## Ta₂V₂CN₃ [Pmm2]
PBEsol results
G_H: 240.6 GPa
modulus of elasticity (Hill average): 581.2 GPa
Hill-averaged Poisson ratio: 0.208
longitudinal sound speed in the polycrystalline material: 7.692 km/s
polycrystalline transverse sound velocity: 4.671 km/s
Θ_D (elastic): 719.4 K

## Al₃PSb₂ [I-4m2], (110) biaxial strain, ε = -1%
r2SCAN results
lattice constant a: 4.202 Å
unit-cell edge length c: 17.64 Å
ρ: 3.792 g/cm^3
average nearest-neighbour interatomic distance: 2.536 Å
d_min(Al–first shell): 2.443 Å
d_max from Al to its first coordination shell: 2.630 Å

## LuZr3N4 [Cmmm]
MACE-MPA-0 (machine-learned potential) results
remark: without LO-TO splitting
highest Γ-point phonon frequency: 520 cm⁻¹

## GaAlS₂Se [Cm], (100) biaxial strain, ε = +1%
HSE06 results
remark: without LO-TO splitting
highest Γ-point phonon frequency: 498 cm⁻¹

## ZrIn₂Zn [I4/mmm]
r2SCAN results
resistivity ρ at 300 K: 29.3 uOhm cm

## MgCd₃ZnTe₅ [R3m]
PET-OMat-S (machine-learned potential) results
C44: 11.59 GPa
Hill-averaged Poisson ratio: 0.331
longitudinal sound speed in the polycrystalline material: 3.222 km/s
polycrystalline transverse sound velocity: 1.618 km/s
Θ_D (elastic): 165.8 K

## thallium hexafluoroantimonate [R-3m]
PET-OMat-S (machine-learned potential) results
mean atomic volume: 18.3 Å³ per atom

## LiNbOsSn [F-43m]
LDA results
G_H: 82.18 GPa
modulus of elasticity (Hill average): 215.7 GPa
C11: 263.8 GPa
C12: 154.9 GPa
C44: 108.3 GPa